Computed values

trigonal NaMgCuF₆(112̄0) [P312, #149], 10.3 Å slab by mBEEF (remark: doubtful: it includes the strain energy of another functional's geometry) -> surface energy 0.83 J/m2
Sc2TiZn3 [P4/mmm], (110) surface, 9.1 Å film by GAM (remark: doubtful: it includes the strain energy of another functional's geometry) -> surface energy 1.69 J/m2
tetragonal AgIn₄ [I4/mmm, #139] by WC -> elastic constant C44 2.66 GPa, Poisson's ratio (Hill average) 0.448, longitudinal speed of sound in a polycrystal 2.672 km/s, transverse speed of sound in a polycrystal 0.818 km/s, elastic Debye temperature 96.67 K
orthorhombic ZrP₂O₇(001) [Pnnm, #58], 5.4 Å slab by HSE03 -> ionization potential 9.62 eV
KSbP2O8 [R-3], N substituting for O (4-fold site), 1 in 32 by r2SCAN+rVV10 (remark: doubtful: it includes the strain energy of another functional's geometry) -> substitution energy 5.89 eV
orthorhombic Ga₃NAsSb(100) [Imm2, #44], 11.2 Å slab by HSE06 (remark: doubtful: the gap is so narrow that the bands may be crossed or inverted) -> calculated band gap 0.12 eV
orthorhombic ZrO₂ [Pca2₁, #29], calcium dopant on a zirconium site (Ca(Zr)), 1/8 substitution by HSE06 -> calculated widest gap near the Fermi level 3.197 eV, calculated gap between filled and empty levels 1.702 eV, net spin moment of the cell 2 μB, largest spin moment on one atom 0.614 μB [experiment: ZrO2 (phase not stated): band gap = 5.8 eV (gate oxide)]
TaMo, (001) thin film, parent-cubic {110} orientation, thickness of about 11 Å, with replacement of the outermost tantalum by tungsten by GGA-PBEsol -> mean distance to the nearest neighbour 2.698 Å, height between the outermost atoms 8.951 Å, distance from a replaced site to the nearest atom of the rest of the film 2.739 Å
orthorhombic SrZn₃(100) [Pmmn, #59], 4.3 Å slab by r2SCAN+SOC (remark: doubtful) -> density of states within about 0.2 eV of the Fermi level 0.720 states/eV per atom
orthorhombic WMoC₂(100) [Imm2, #44], 5.8 Å slab by GGA-PBEsol -> surface energy 3.95 J/m2
orthorhombic YbCoNiSi₂ [F222, #22] by GGA-PBEsol (remark: doubtful) -> density of states within about 0.4 eV of the Fermi level 2.363 states/eV per atom
NbRu₃, (0001) thin film, ≈9-Å-thick layer by rev-vdW-DF2 -> work function 4.79 eV
hexagonal CaZnGe(101̄0) [P6̄2m, #189], 17.9 Å slab by HSE06 -> work function 2.80 eV
orthorhombic Cs₂Li₃GaO₄ [Ibam, #72], selenium dopant on an oxygen site (Se(O)), 1/16 substitution by GGA-PBEsol -> calculated widest gap near the Fermi level 3.436 eV, calculated gap between filled and empty levels 3.436 eV
TiCo3Al2 [P4/mmm], (110) surface, 4.1 Å film by LDA -> work function 4.54 eV
Hf4AlP [I422], (100) surface, 13.1 Å film by r²SCAN -> work function 3.15 eV
Si [C2/m], (110) surface, 10.8 Å film, hydrogen-capped by mTASK -> electron affinity 2.75 eV
triclinic Pb₈S₅Se₃ [P1̄, #2], neutral vacant sulfur site (Va(S)) (site 2 of 3), 32-atom cell, chemical potentials of the pure elements by r2SCAN+rVV10+SOC (remark: doubtful: it includes the strain energy of another functional's geometry) -> formation energy 2.24 eV
tetragonal MnFe₃ [P4/mmm, #123] by GGA-PBEsol -> volume 10.8 Å³/atom
orthorhombic BaPtZn₃(010) [Cmc2₁, #36], 12.0 Å slab by r²SCAN -> work function 2.85 eV
monoclinic FeSb₂F₈ [C2/m, #12] by r²SCAN -> largest spin moment on one atom 3.584 μB
theta-CuGa₂(001), 11.5 Å slab by r2SCAN+D3(BJ) -> density of states within about 0.2 eV of the Fermi level 0.387 states/eV per atom
hexagonal Nb₄Ag₃ [P6/mmm, #191] by SOGGA11 -> volume 18.1 Å³/atom
orthorhombic ZrTi₂WN₂(010) [Amm2, #38], 3.5 Å slab by GGA-PBEsol -> density of states within about 0.2 eV of the Fermi level 1.080 states/eV per atom